{"compound": "PbHf2C", "space_group": "P6_3/mmc, no. 194", "method": "LAK", "remark": "not checked against measurements", "Fermi surface area summed over both spins [Å⁻²]": 23.3, "mean Fermi velocity [×10⁵ m/s]": 7.99, "density of states at the Fermi level [states/(eV atom)]": 0.364}
{"compound": "N out-diffusion at the Rh(111) surface", "system": "10.6 at./nm² of adsorbed N (6 per simulation cell), weakest-bound atom migrating from the deeper (2.15–4.3 Å) to the shallower (≤ 2.15 Å) subsurface region, most stable site in each, others as surface spectators", "method": "BEEF-vdW on rescaled rev-vdW-DF2 geometries", "remark": "not checked against measurements", "overall barrier (without zero-point energy) [eV]": 0.96}
{"compound": "gaseous SiMe2(iPr)", "system": "name: isopropyldimethylsilicon", "method": "binary-encounter-Bethe (BEB) theory on Hartree-Fock orbitals with an ωB97M-V threshold", "remark": "not checked against measurements", "electron-impact ionization rate coefficient (Maxwellian electrons, kT = 2 eV) [m³/s]": 8.3e-16, "electron-impact ionization rate coefficient (Maxwellian electrons, kT = 3 eV) [m³/s]": 4.7e-15, "electron-impact ionization rate coefficient (Maxwellian electrons, kT = 5 eV) [m³/s]": 2.6e-14, "electron-impact ionization rate coefficient (Maxwellian electrons, kT = 10 eV) [m³/s]": 1.3e-13}
{"compound": "ZnO", "system": "N replacing O neighboring a native Zn interstitial, charge +2, spin 1/2, about C1 symmetry, nucleus: Zn with 3 O at 1.91 to 2.00 Å and 1 N at 2.20 Å, 2.2 Å from the atom with the most spin", "method": "r2SCAN on HSE06 geometries", "remark": "the isotropic part lacks core polarization", "isotropic ⁶⁷Zn hyperfine coupling a [MHz]": -24.2, "axial ⁶⁷Zn hyperfine coupling b (A∥ = a + 2b) [MHz]": 4.19}